Calculated properties

sulfur-substituted Zn₀.₆₇Mg₀.₃₃O in the wurtzite structure at an anion-site concentration of 8.33%, fully relaxed Zn₃₂Mg₁₆O₄₄S₄ supercell, one special quasi-random structure by LDA (remark: the same calculation in r2SCAN+rVV10 missed its lab check) → optical permittivity perpendicular to c 4.22, optical permittivity along c 4.35
gaseous Fe(C2Me2)(CO)4, name: (2-butyne)tetracarbonyliron by binary-encounter-Bethe (BEB) theory on Hartree-Fock orbitals with an ωB97M-V threshold (remark: not checked against measurements; its ionization threshold is unsure) → total electron-impact ionization cross section at 50 eV 19.1 Å², total electron-impact ionization cross section at 70 eV 21.5 Å², total electron-impact ionization cross section at 100 eV 22.0 Å², total electron-impact ionization cross section at 200 eV 18.8 Å², total electron-impact ionization cross section at 500 eV 11.8 Å², total electron-impact ionization cross section at 1000 eV 7.38 Å²
the reaction Al(EtCp)* → Al* + (EtCp)* on Al/Ru-terminated RuAl(110) by RPBE//rev-vdW-DF2 (remark: this method puts whole depositions too far uphill) → reaction energy (each species adsorbed separately) 0.41 eV
bare β-Ga₂O₃(010) slab, etch step *OH + *OH → *O + H2O(g) (H2O forming from OH and a neighbouring OH; once the site has reacted with 2 HCl), 1.37 nm² slab model by r2SCAN+rVV10 (remark: not checked against measurements; a higher saddle may lie on the way; includes a rearrangement after desorption; the initial surface may have a lower form; the saddle covers only a later part of the step; the surface is metastable, as it has a lower form) → overall barrier (largest rise from any state to a later one, desorption included) 2.50 eV